Calculated properties

DFT (PBEsol) gives LiY₃Te₄ in I4/mmm, tetragonal a computed band gap of 0.00 eV. hybrid DFT (HSE06) gives Sr₃(BO₃)P in P6₃/mmc, hexagonal a computed band gap of 2.95 eV. DFT (r2SCAN) gives Ba₃Ga₂O₆ in I4/mmm, tetragonal a computed band gap of 1.38 eV. hybrid DFT (HSE06) gives Ba(BF4)F in Pmn21 a computed band gap of 10.00 eV. hybrid DFT (HSE06) predicts that Ca₃MoO₆ in R3̄, rhombohedral has a computed band gap of 4.02 eV. DFT (r2SCAN) gives barite-type BaMnO₄ a computed band gap of 0.00 eV. PBE0 gives Sr₃Hf₂O₇ in Ccce, orthorhombic a computed band gap of 6.42 eV. DFT (r2SCAN) gives Zr6Ru7Al16 in Fm-3m a computed band gap of 0.00 eV. hybrid DFT (HSE06) gives Li₄TiO₄ in Cmcm, orthorhombic a computed band gap of 6.56 eV. hybrid DFT (HSE06) gives Cr₂SiO₄ in Fddd, orthorhombic a computed band gap of 4.11 eV. hybrid DFT (HSE06) gives Ca₃Al₂P₄ in C2/c, monoclinic a computed band gap of 1.92 eV. hybrid DFT (HSE06) predicts that RbTbS₂ in R3̄m, rhombohedral (remark: 4f levels left out) has a computed band gap of 3.21 eV.